| Crystal | System | Theory | Remark | Core-level F 1s binding energy (from the vacuum level of the adsorbate-free surface, calibrated to one measured line) [eV] |
|---|---|---|---|---|
| fluorinated monoclinic HfO2(-111), with 18.3 F per nm² | F atom (bonded to C; F-C 1.31 Å; one of 4 alike) of intact adsorbed hexafluorobutadiene, coverage 0.76 per nm² | r2SCAN ΔSCF on r2SCAN+rVV10 geometries | its lab check passed, but had no case like this; the surface is metastable, as it has a lower form | 694.22 |